| formula | symmetry | case | functional | remark | result |
|---|---|---|---|---|---|
| bilayer of α-In2Se3-type Al2Se3 (fourfold side down) on α-In2Se3-type Al2Se3 (fourfold side up) in AcBbA CbBaC stacking | - | sites labeled bottom to top, uppercase for anions and lowercase for cations | HSE06 on r²SCAN+rVV10 geometries | not checked against measurements | valence band maximum relative to the vacuum above (at 0.24 of the way from Γ to M) -7.108 eV; share of the valence band maximum on layer 1 from the bottom 50 %; share of the valence band maximum on layer 2 from the bottom 50 %; conduction band minimum relative to the vacuum above (at M) -4.805 eV; share of the conduction band minimum on layer 1 from the bottom 50 %; share of the conduction band minimum on layer 2 from the bottom 50 % |
| bare Rh(111) surface | - | In atom (bonded to 3 Cl, and to 3 Rh of the surface) of intact adsorbed InCl3, coverage 1.01 × 10¹⁴ cm⁻² | r²SCAN on r²SCAN+rVV10 geometries | at best metastable, as a reacted form is lower | Bader charge of In (ground state) 1.13 e; Bader charge of In (with the core hole, counting its charge) 1.17 e; adsorbate's gain of Bader electrons with the core hole (which overstates the charge transfer) 0.96 |
| monoclinic HfO2 | P21/c | Ti on Hf's site next to interstitial O, charge +1, spin 1/2, about C1 symmetry, nucleus: Hf with 8 O at 2.04 to 2.75 Å, 2.75 Å from the atom with the most spin | HSE06 | the isotropic part lacks core polarization | isotropic ¹⁷⁷Hf hyperfine coupling a 3.22 MHz; axial ¹⁷⁷Hf hyperfine coupling b (A∥ = a + 2b) 1.52 MHz |
| NH2 adsorbed on Mo(321) precovered with 1.2 C6H6 per nm² | - | 1.67 nm² cell | r²SCAN+rVV10//rev-vdW-DF2 | the same calculation in rev-vdW-DF2 missed its lab check on clean surfaces; the clean surface's cell may differ in width | change in adsorption energy from the clean surface (positive if weaker) 0.05 eV |